DFT results

Q: What does DFT-HSE06 give for FePd4Ni7 [P2/m] (remark: doubtful: it includes the strain energy of another functional's geometry)?
A: The mixing enthalpy with respect to Cmmm Fe$_{5}$Ni$_{7}$ and Cmmm Pd$_{5}$Ni$_{7}$ is -24.93 meV per atom.